Computed values

Compound & Space group & Case & Functional & Remark & Result \\
\hline
SnGeSi12 & R3m & neutral Si-on-Sn antisite, 56-atom cell & DFT (r2SCAN) & - & mean outward relaxation of the nearest neighbours around the defect -0.163 angstrom; maximum displacement of a host atom from its unrelaxed position 0.196 angstrom \\
Zn$_2$Fe$_2$OTe$_3$ & P222$_1$, no. 17 & neutral Fe vacancy, 32-atom host supercell & BEEF-vdW & - & DOS within ~0.4 eV of E$_F$ 0.623 states/eV per atom; spin polarization ratio near the Fermi energy -8.76 %; total magnetization of the cell 2.616 μB; maximum spin magnetic moment on a single atom 2.698 μB \\
SrNb2O6 & C2/m & N substituting for O (site 1 of 3), 1 in 18 & DFT (LDA) & - & total magnetization of the cell 1 μB; maximum spin magnetic moment on a single atom 0.610 μB \\
POF & P21 & As substituting for P, 1 in 12 & r²SCAN+D3(BJ) & doubtful: two programs disagree under rVV10 & average nearest-neighbor distance at the 3-coordinate dopant site 1.777 angstrom \\
Mo6PtAl & P-4m2 & neutral Mo-on-Al antisite, 32-atom cell & HISS & - & DOS within ~0.4 eV of E$_F$ 0.560 states/eV per atom \\
RuGdO$_4$(001) slab & P2$_1$/c, no. 14 & film thickness 3.6 Å & DFT (PBEsol) & not the ground state & maximum spin magnetic moment on a single atom 6.796 μB \\
In$_4$Pd$_2$YLa(010) slab & Amm2, no. 38 & film thickness 11.4 Å & WC & doubtful & DOS within ~0.2 eV of E$_F$ 0.574 states/eV per atom \\
BaPd2Zn2 & Fmmm & - & r²SCAN+SOC & - & DOS within ~0.4 eV of E$_F$ 0.355 states/eV per atom \\
Mn3ReAl2 & Amm2 & - & MACE-MPA-0 (machine-learned potential) & - & isotropic aggregate V$_S$ 3.229 km s⁻¹; Θ$_D$ (elastic) 459.9 K \\
Ge$_3$Si$_2$C & P3m1, no. 156 & - & GFN1-xTB (tight binding) & - & DOS within ~0.4 eV of E$_F$ 0.096 states/eV per atom \\
SnAgAu$_2$ & P4/mmm, no. 123 & Pd substitutional on Ag, on 1 of 8 sublattice sites & hybrid DFT (HSE06) & - & substitution energy E$_{sub}$ -0.70 eV \\
Ti6PtGe2 & P-62m & (10-10) surface, 18.6 Å film & GAM & - & work function φ 3.90 eV \\